Calculated properties

Formula  Space group  Case  Method  Remark  Result
gas-phase reaction Ru(EtCp)2 → Ru(EtCp) + EtCp  -  -  a collision-limit estimate on CCSD(T)//PBE0-D3(BJ)  not checked against measurements  log10 of the upper-bound first-order rate constant (s⁻¹) in the high-pressure limit at 200 °C -45.1; log10 of the upper-bound first-order rate constant (s⁻¹) in the high-pressure limit at 300 °C -33.3; log10 of the upper-bound first-order rate constant (s⁻¹) in the high-pressure limit at 400 °C -25.1
zinc-blende Ge₀.₅Si₀.₅  -  Zn at an interstitial site (Znᵢ), ordered approximant, zero net defect charge  PBEsol (partly with r2SCAN force constants) + T-matrix and Boltzmann transport  the same calculation in r2SCAN missed its lab check; from a small supercell, whose images affect the defect strongly; the real, disordered material conducts heat much less well  κ_L at 300 K with 1 × 10¹⁷ defects/cm³ 108 W/m·K; lattice thermal conductivity κ_L (300 K, 1e18 defects/cm³) 105 W/m·K; κ_L at 300 K with 1 × 10¹⁹ defects/cm³ 84.6 W/m·K; 300 K lattice thermal conductivity at a defect density of 1E20 cm-3 46.5 W/m·K; κ_L at 300 K with 1 × 10²¹ defects/cm³ 18.6 W/m·K
amorphous-phase In₂O₃  -  In atom (bonded to 6 O; 3.76 Å from the defect) at interstitial H (charge -1; as a hydroxyl; nearest metals In at 2.6 Å, In at 2.6 Å, In at 2.8 Å, In at 2.9 Å and In at 3.0 Å)  r2SCAN  such values missed their lab check, which had only other elements; a learned potential made the glass; it may ionize in a larger cell; metals trap two of the electrons, and in HSE06 such forms are almost never as stable as charge +1; includes a lasting rearrangement of the glass  ¹¹⁵In nuclear quadrupole coupling constant (C_Q) 216 MHz; asymmetry parameter η of the electric field gradient tensor 0.24
non-crystalline In-Zn oxide of metal composition In:Zn = 1:1  -  In atom (bonded to 5 O at 2.05 to 2.57 Å), undefected host, quenched structure no. 2  HSE06 on r2SCAN geometries  such values missed their lab check, which had only other elements; a learned potential made the glass  ¹¹⁵In nuclear quadrupole coupling constant (C_Q) 246 MHz
monoclinic YAl₃N₄  Cm  As replacing Y (As_Y), ordered alloy  DD-RSH-CAM  a further charge may be stable  maximum stable charge state, q_max 2 e; lowest charge state that is stable 0.00 e
electron-impact cracking of WCl₅(C₂H₄) gas to WCl₅⁺ + C₂H₄ + 2e⁻  -  -  B2GP-PLYP-D3(BJ)//ωB97X-D3(BJ)  not checked against measurements  thermochemical onset at 0 K 8.81 eV
silicon (Si)  -  vacancy–In complex (V_Si–In_Si), total spin moment of 0 μB in the +1 charge state and 1 μB in the 0 charge state  DD-r2SCAN  it has rearranged away from the named sites; such values missed their lab check  relaxation energy in charge state +1, from the equilibrium geometry of charge state 0 0.03 eV; Huang–Rhys factor in charge state +1, starting from the geometry of charge state 0 1.4; effective vibrational quantum ħΩ at charge +1 along the generalized coordinate Q between charge states +1 and 0 25 meV; relaxation energy in charge state 0, from the equilibrium geometry of charge state +1 0.03 eV; Huang–Rhys factor in charge state 0, starting from the geometry of charge state +1 1.3; effective vibrational quantum ħΩ at charge 0 along the generalized coordinate Q between charge states +1 and 0 25 meV
Si(OH)₃ + F⁺ dissociation channel of isolated SiF(OH)₃⁺  -  -  ωB97M-V//ωB97X-D3(BJ)  not checked against measurements  reaction energy for dissociation at 0 K 13.11 eV
O vacancy in the vicinity of the a-InGa₃Zn₂O₈/a-HfO₂ interface  -  5.8 Å into the a-HfO₂ from interface 1  HSE06  one site in one model; shallow levels aren't counted; a lower structure may be missing  q for E_VBM ≤ E_F ≤ E_CBM in a-InGa₃Zn₂O₈ 2 e
In2O3 (Ia-3) with Sc on 6.25% of the In sites (1.9×10²¹ cm⁻³)  -  periodic array of neutral dopants, site beside 6 O, at the undoped r2SCAN lattice, site symmetry 2, no spin-orbit coupling  LAK on r2SCAN geometries  not checked against measurements; another form is close in energy, and other methods may prefer it  free carriers per dopant in the host bands 0.00
cubic copper (Cu)  Fm3̄m  lanthanum on the copper sublattice at the γ_us configuration for (110) slip by 1/2[11̄0]  r2SCAN  -  Bader charge on La at the site closest to the fault plane 1.23 e; shortest interatomic distance from La at the site adjacent to the fault plane (closest site) 2.583 Å; Bader charge on La in the bulk-like region far from the fault 1.10 e; nearest-neighbor distance of La far from the fault 2.689 Å; relaxation volume Ω_rel in the bulk-like region distant from the fault 22.1 Å3
gaseous TiFCl2  -  name: dichlorofluorotitanium  binary-encounter-Bethe (BEB) theory on Hartree-Fock orbitals with an ωB97M-V threshold  not checked against measurements; Hartree-Fock's electronic state may differ from DFT's  total electron ionization cross section at 70 eV 10.2 Å²; total electron ionization cross section at 100 eV 10.0 Å²; total electron ionization cross section at 200 eV 8.15 Å²; total electron ionization cross section at 500 eV 4.90 Å²; total electron ionization cross section at 1000 eV 3.00 Å²
CH₃O adsorbed on Mo(321)  -  in-plane cell area 1.11 nm²  rev-vdW-DF2  -  work function at an adsorbate density of 8.1 nm⁻² 2.69 eV; Bader net charge per adsorbed species (mean) at 8.1/nm² -0.62 e; work function at an adsorbate density of 9.0 nm⁻² 2.42 eV; Bader net charge per adsorbed species (mean) at 9.0/nm² -0.62 e; work function at an adsorbate density of 10.8 nm⁻² 2.22 eV; Bader net charge per adsorbed species (mean) at 10.8/nm² -0.62 e
gaseous Zr(SH)4  -  -  PBE0-D3(BJ)  -  magnitude of the dipole moment 0.00 D; energy of the highest occupied molecular orbital -7.90 eV; calculated E_gap (HOMO-LUMO) 5.44 eV; zero point energy 90.7 kJ mol⁻¹; standard molar entropy at 298 K 437 J/(mol K); strongest infrared absorption peak, harmonic wavenumber 357 cm-1
near-interface V_O at the 4H-SiC(0001)/Al₂O₃ interface  -  Al₂O₃/4H-SiC interface #2 (C-face, (0001̄)), 3.1 Å on the amorphous Al₂O₃ side, bonded to 3 Al  TASK  one site in one model; shallow levels aren't counted; a nearby site is lower; a lower state of another sort isn't counted; a lower structure may be missing  equilibrium defect charge at E_F − E_V = 0, referenced to the 4H-SiC valence band 2 e; thermodynamically stable charge state with the Fermi level at the 4H-SiC CBM 0.00 e
monoclinic hafnia  -  Cu at an interstitial site (Cuᵢ), charge +2, spin 1/2, about Ci symmetry, nucleus: Hf with 7 O at 2.03 to 2.25 Å, 3.78 Å from the atom with the most spin, mean of 2 alike  r2SCAN on HSE06 geometries  -  ∫(ρ↑ − ρ↓) dV over the atom's Voronoi cell 0.002 electrons
aluminum nitride (AlN)  -  Al vacancy (V_Al), charge -2, spin 1/2, about Cs symmetry, nucleus: Al with 4 N at 1.88 to 1.90 Å, 4.62 Å from the atom with the most spin, mean of 2 alike  HSE06  the isotropic part lacks core polarization  principal ²⁷Al hyperfine coupling of smallest magnitude -0.03 MHz; ²⁷Al principal hyperfine constant A_ii (middle in magnitude) -0.04 MHz; ²⁷Al principal hyperfine constant A_ii (largest in magnitude) 3.21 MHz
initially unpassivated palladium (111) surface with hydrogen adsorbed to an areal density of 3.8 atoms/nm²  -  reaction H(g) → H(surface), surface area of 0.79 nm² per cell  RPBE//r2SCAN+rVV10  r2SCAN+rVV10 missed its lab check; its electronic state is in doubt; r2SCAN+rVV10's magnetism here may be an artefact  mean energy change of the reaction on going from zero to this coverage -2.65 eV
reaction Ni(iPr-dad)2* → Ni(CH3CH(CH3)NCHCHNC(CH3)CH3)(iPr-dad)* + H* on Al/Ni-terminated NiAl(110)  -  iPr-dad: 1,4-diisopropyl-1,4-diazabutadiene  harmonic transition-state theory on rev-vdW-DF2  this method missed its lab check on barriers  decadic logarithm of the forward rate coefficient in s⁻¹ at 200 °C 7.1; decadic logarithm of the forward rate coefficient in s⁻¹ at 300 °C 8.0; decadic logarithm of the forward rate coefficient in s⁻¹ at 400 °C 8.7; log10 of the backward rate constant in site⁻¹ s⁻¹ at 300 °C and unit coverages -1.7; base-10 logarithm of the reactive sticking coefficient at 300 °C -0.8
4H-SiC  P63mc  F on C's site next to a vacancy of Si, 4H polytype, charge +2, spin 3/2, on the hexagonal site of Si and the quasi-cubic site of C, about Cs symmetry, nucleus: Si with 4 C at 1.85 to 1.90 Å, 1.85 Å from the atom with the most spin, mean of 2 alike, the lower in isotropic coupling's size of 2 such  HSE06  a state with opposed spins is lower; not HSE06's ground state  ∫(ρ↑ − ρ↓) dV over the atom's Voronoi cell 0.010 electrons; N_s↑ − N_s↓ in the atom's PAW sphere -0.004 electrons; integrated p spin density inside the atomic PAW sphere -0.009 electrons; d-orbital spin population in the atom's PAW sphere 0.012 electrons
monoclinic ordered Hf₀.₅Zr₀.₅O₂  Pc  vacancy–N complex (V_O–N_O), polar orthorhombic phase, Hf and Zr in alternate (001) planes, charge 0, spin 1/2, on the O site with 1 Hf and 2 Zr at a mean 2.11 Å and the O site with 2 Hf and 2 Zr at a mean 2.19 Å, about C1 symmetry, nucleus: Hf with 6 O at 2.06 to 2.27 Å and 1 N at 2.15 Å, 6.1 Å from the atom with the most spin  PBEsol on HSE06 geometries  -  ∫(ρ↑ − ρ↓) dV over the atom's Voronoi cell 0.012 electrons
bare (0001) face of cobalt  -  reaction Hf(NMe2)4 → Hf(NMe2)3* + NMe2* (Hf(NMe2)4 = tetrakis(dimethylamido)hafnium) at a full inhibitor layer of aniline (bound by aniline → C6H6N* + ½ H2; 2.0 per nm²), less one molecule per cell,, 1.47 nm² surface unit cell, gas-phase pressure of 10 Pa  transition-state theory on optB88-vdW//r2SCAN+rVV10  not checked against measurements; from a constrained structure, not a true saddle; the product can fall back, so it assumes a further step that takes 1 s; the top may be a constrained point on the way into the layer; with estimated vibrations  log10 of the net rate per site in s⁻¹ at 150 °C, for this reaction in the absence of competing ones 2.2; log10 of the net rate per site in s⁻¹ at 250 °C, for this reaction in the absence of competing ones -1.6; log10 of the net rate per site in s⁻¹ at 350 °C, for this reaction in the absence of competing ones -4.3
H₂ on Rh(111) with 11.9 preadsorbed O atoms per nm²  -  in-plane cell area 1.01 nm²  rev-vdW-DF2  -  shortest H-Rh distance (adsorbate H, surface Rh) 1.78 Å; H–H bond length in the adsorbate 0.84 Å
amorphous 5:1:6 indium-gallium-zinc oxide  -  H atom (neighbours Zn at 1.77 Å (which has 3 O), Zn at 1.78 Å (5 O), Zn at 1.80 Å (5 O); nearest O at 2.40 and 2.46 Å) at interstitial H (charge 0; as H on metal; nearest metals Zn at 1.8 Å, Zn at 1.8 Å, Zn at 1.8 Å, In at 2.9 Å and Zn at 3.3 Å)  HSE06 on r2SCAN geometries  a learned potential made the glass; the structure isn't a minimum in HSE06; this form is never the stable one in HSE06  isotropic ¹H HFCC 564 MHz; smallest-magnitude eigenvalue of the ¹H hyperfine matrix 563 MHz; ¹H HFCC (intermediate-magnitude principal component) 564 MHz; largest-magnitude principal value of the ¹H hyperfine tensor 566 MHz